1. Zr5TiIr6 intermetallic (space group C2/m, monoclinic): r2SCAN meta-GGA density of electronic states at ε_F 0.34 per eV per atom
2. SrLaN2 (strontium lanthanum nitride) (space group C2/m, monoclinic): r2SCAN meta-GGA density of electronic states at ε_F 0.20 per eV per atom
3. Nb3Rh3Pd2 intermetallic (space group Pmmm, orthorhombic): r2SCAN meta-GGA density of electronic states at ε_F 0.76 per eV per atom
4. SrCaAgSi3 (strontium calcium silver silicide) (space group Fmmm, orthorhombic): r2SCAN meta-GGA density of electronic states at ε_F 0.12 per eV per atom
5. LaIrAl4 intermetallic (space group Pmma, orthorhombic): r2SCAN meta-GGA density of electronic states at ε_F 0.16 per eV per atom
6. V3W3Mo2 intermetallic (space group Immm, orthorhombic): r2SCAN meta-GGA density of electronic states at ε_F 0.50 per eV per atom
7. Co2PdSe6 (cobalt palladium selenide) (space group C2/m, monoclinic): r2SCAN+rVV10 density of electronic states at ε_F 0.33 per eV per atom
8. Th2OsInPb intermetallic (space group P21/m, monoclinic): r2SCAN meta-GGA density of electronic states at ε_F 0.61 per eV per atom
9. Ca6Pd2Si (calcium palladium silicide) (space group P-62m, hexagonal): r2SCAN meta-GGA density of electronic states at ε_F 0.60 per eV per atom
10. ZrTi2Co intermetallic (space group P4/mmm, tetragonal): r2SCAN meta-GGA density of electronic states at ε_F 0.91 per eV per atom
11. SrTiGe3 (strontium titanium germanide) (space group P63/mmc, hexagonal): r2SCAN meta-GGA density of electronic states at ε_F 0.45 per eV per atom
12. BaZrPt intermetallic (space group P4/nmm, tetragonal): r2SCAN meta-GGA density of electronic states at ε_F 0.92 per eV per atom